| formula | space group | system | functional | remark | result | measured |
|---|---|---|---|---|---|---|
| Y8ON3 | C222 | - | r2SCAN | - | formation energy from the elements -1.48 eV per atom | - |
| Sc₄Mn₄SiGe₃ | No. 6 | - | HISS | not the ground state | calculated band gap Eg 0.00 eV | - |
| Cd₃ZnTeSe₃ | No. 8 | - | PET-OMat-S (machine-learned potential) | - | G_VRH 17.30 GPa; aggregate Young's modulus Y (VRH) 45.83 GPa; Γ-point frequency of the computational cell's topmost phonon branch 186.9 cm^-1; E_mix (ref. Cd₃ZnTe₄ and Cd₃ZnSe₄, both I4̄2m) 7.871 meV atom⁻¹; ν_VRH 0.325; isotropic aggregate VP 3.526 km s⁻¹ | - |
| beta-tridymite SiO₂ | - | - | r2SCAN | - | electron effective mass 0.60 m_0 | SiO2 (amorphous): electron mass = 0.5 m_e (film, tunnelling effective mass, thermally grown thin oxide, Fowler-Nordheim tunnelling) |
| Nb6SnS8 | P-3 | neutral O interstitial, 30-atom cell, from the pure elements | PBEsol | - | formation enthalpy -2.23 eV | - |
| Ca₆GeO₈ | No. 225 | neutral Ca vacancy (V_{Ca}), relative to the pure elements, supercell of 30 atoms | r2SCAN | - | formation enthalpy 9.19 eV | - |
| AgP₂BiSe₆ | No. 148 | two-dimensional structure, 2-layer slab | HSE06@PBE | - | EA 3.71 eV | - |
| Be₃Nb | No. 166 | neutral Nb vacancy (V_{Nb}) (16-fold site), Nb-rich case, periodic cell with 48 atoms | PET-MAD-S 1.6 (machine-learned potential) | - | formation enthalpy 3.76 eV | - |